First-principles data

PdAg$_2$Se (Cmcm, #63) / PBEsol / calculated band gap 0.00 eV
TaCoNiGa (F$\bar{4}$3m, #216) / PBEsol / mean atomic volume 12.7 Å³/atom
hexagonal C40 TiSi$_2$, biaxial ε$_∥$ = -2%, (10$\bar{1}$0) plane / HSE06 / calculated band gap 0.00 eV; vs experiment: unstrained TiSi2 (face-centred orthorhombic, Fddd): band gap 0 eV (a metal, no gap)
Al$_4$CO$_4$ (Cmc2$_1$, #36), +2.25% shear, axes [010] and [100] / r²SCAN (remark: doubtful) / hole eff. mass (directional harmonic avg.) 6.209 m0
NbMo$_6$ (R$\bar{3}$m, #166), biaxial ε$_∥$ = +1.2%, (0001) plane / MACE-MPA-0 (machine-learned potential) / mean atomic volume 16.2 Å³/atom
weberite-type La$_3$NbO$_7$ (Pnma, #62) / PBEsol / lowest optical phonon frequency at Γ (imaginary shown as negative) 29.98 cm-1 / mean electronic dielectric constant ε$_∞$ 5.037 / static refractive index n(0) averaged over directions 2.244
Ge$_3$Se$_2$Te (P3m1, #156) / MVS / calculated lowest direct bandgap 0.765 eV
Sc$_4$Ag$_2$MgAl (R$\bar{3}$m, #166), uniaxial strain ∥ [11$\bar{2}$0]: +1.5% / PET-OMat-S (machine-learned potential) / strain energy E$_s$ 1.058 meV atom⁻¹ / uniaxial stress σ (positive in tension) 1.116 GPa
Sc2MnCdC (P4/mmm) / HSE12s / calculated band gap 0.00 eV
Ge$_2$Bi$_2$Te$_5$ (Cm, #8), biaxial ε$_∥$ = -0.8%, (100) plane / MACE-MPA-0 (machine-learned potential) / mean atomic volume 33.4 Å³/atom
Mg$_3$P$_2$O$_8$ (Cmce, #64), biaxial ε$_∥$ = +2%, (001) plane / PBEsol (remark: doubtful) / hole eff. mass (directional harmonic avg.) 2.972 m0
Ni$_3$Cu$_2$Ga (Cmmm, #65) / WC / calculated band gap 0.00 eV
MnSnS4 (P2/m), spins ferromagnetic / MS2 / net magnetic moment μ 0.50 Bohr magnetons per atom
Ag5Se2Cl (C2/m), +0.8% biaxial strain in the (001) plane / HSE06 / average electron effective mass 0.23 m0
Co$_2$AgRu$_4$ (Imm2, #44) / PBEsol / density of states within about 0.2 eV of the Fermi energy 1.181 states/eV per atom / spin polarization near E$_F$ -18.87 % / highest spin magnetic moment among all atomic sites 1.271 Bohr magnetons
In$_3$Ga$_3$Sb$_5$As (Pm, #6) / PET-MAD-S 1.6 (machine-learned potential) / mean atomic volume 32.4 Å³/atom
MgCdPb$_2$O$_4$ (Pmm2, #25) / r2SCAN+D3(BJ) / average electron effective mass 0.66 m0
Lu3PdNi2 (P4/mmm), -1% biaxial strain in the (100) plane / PBEsol / density of states within about 0.2 eV of the Fermi energy 0.588 states/eV per atom / strain energy E$_s$ 1.779 meV atom⁻¹ / mean in-plane stress σ$_∥$ (positive = tensile) -1.690 GPa
Sr$_2$UCu$_2$S$_5$ (C2/m, #12) / HSE06 / net magnetic moment μ 0.20 Bohr magnetons per atom
Zn$_4$SnTe$_5$ (Imm2, #44) / PBEsol / calculated band gap 0.77 eV
Sc$_4$As$_2$Se$_3$ (C2/m, #12), uniaxial strain ∥ [010]: +1.5% / HSE06 / calculated lowest direct bandgap 1.096 eV / strain energy E$_s$ 1.646 meV atom⁻¹ / uniaxial stress σ (positive in tension) 1.554 GPa
Bi2SbTe3 (P-3m1), -4.5% uniaxial strain along [0001] / vdW-DF3-opt1 / uniaxial stress σ (positive in tension) -1.723 GPa
Ba2Sc2O5 (P4/mmm) / HSE06 / calculated band gap 2.98 eV
C6H4N2O4 (P21/c), at 3 GPa / rVV10 / average electron effective mass 2.67 m0